Computed values

orthorhombic ferric niobate [No. 22] by DFT (PBE) => net moment 0.00 μB/atom
MnFe2 [Cmmm], +1% biaxial strain in the (001) plane by DFT (PBE) => net moment 1.77 μB/atom
trigonal Co7Ge2Si2 [No. 156], (10-10) in-plane biaxial strain of +2%, no out-of-plane cell relaxation by DFT (LDA) => net moment 0.12 μB/atom
B2 AuMn by DFT (PBEsol) => net moment 0.00 μB/atom
Co2PtCu4 [R3m], -3.6% biaxial strain in the (0001) plane by DFT (PBEsol) => net moment 0.47 μB/atom
orthorhombic NbO8TiV2 [No. 35] by DFT (PBE) => net moment 0.25 μB/atom
ilmenite-type MnO3Sn, pressure: 2.5 GPa by revPBE => net moment 0.00 μB/atom
rutile molybdenum(IV) oxide, under 5 GPa pressure, initially in the rutile phase by DFT (r2SCAN) => net moment 0.67 μB/atom
cobaltous bromide, 2D slab, same cell size and shape as CoCl2 by DFT (r2SCAN) => net moment 1.00 μB/atom
tetragonal CoCuGe2La [No. 119] by RPBE => net moment 0.22 μB/atom
KEuHfWO6 [F-43m] by hybrid DFT (HSE06) => net moment 0.62 μB/atom
Cl4Cr3InO4, 2D slab, biaxially strained in plane by -0.75% by DFT (PBEsol) => net moment 0.75 μB/atom
rhombohedral CrN5Ti4 [No. 166], pressure: 3 GPa by DFT (PBE) => net moment 0.21 μB/atom
cubic F6Fe2Hg2O [No. 227] by PBE+U => net moment 0.00 μB/atom
cubic CuNi3 [No. 221], pressure: 4 GPa by DFT (r2SCAN) (remark: doubtful) => net moment 0.42 μB/atom
monoclinic O6RuSnSr2 [No. 12] by DFT (PBEsol) => net moment 0.20 μB/atom
cubic manganese disulphide [No. 205], AFM, alternating (001) planes by DFT (PBEsol) => net moment 0.00 μB/atom
rhombohedral MgMnSe2 [No. 160] by DFT (PBE) (remark: not the ground state) => net moment 1.25 μB/atom
orthorhombic Cr3MoO8 [No. 65] by DFT (r2SCAN) => net moment 0.67 μB/atom
tetragonal IrNa4O4 [No. 87] by LAK => net moment 0.17 μB/atom
trigonal CoCuNi [No. 156] by DFT (PBE) => net moment 0.72 μB/atom
monoclinic NaS4V2 [No. 10], same cell size and shape as NaCr2S4 by DFT (PBEsol) => net moment 0.43 μB/atom
monoclinic IrMn2Pd [No. 12] by DFT (PBEsol) => net moment 0.00 μB/atom
tetragonal Co4Fe7Ni3 [No. 123], ε_[001] = -0.75%, uniaxial by DFT (PBEsol) => net moment 1.98 μB/atom
tetragonal ordered FeS0.25Te0.75 [No. 107], pressure: 6 GPa by DFT (LDA) => net moment 0.88 μB/atom
B2 CoFe by PW91 => net moment 2.25 μB/atom; vs expt.: saturation moment per atom 2.35 μB (CsCl type (B2), atomically ordered)
trigonal Mg4O9V2 [No. 165] by DFT (r2SCAN) => net moment 0.00 μB/atom
orthorhombic HfS8TiZr2 [No. 25] by DFT (PBEsol) => net moment 0.02 μB/atom
cubic double perovskite MnMoO6Sr2 by DFT (PBEsol) => net moment 0.12 μB/atom
orthorhombic CuMnO4Sb [No. 62] by PBE+U => net moment 0.74 μB/atom
triclinic Fe2NiO18V6 [No. 2] by PBE+U => net moment 0.37 μB/atom
rhombohedral Fe5Mn3Pt2 [No. 166] by DFT (PBE) (remark: doubtful) => net moment 2.03 μB/atom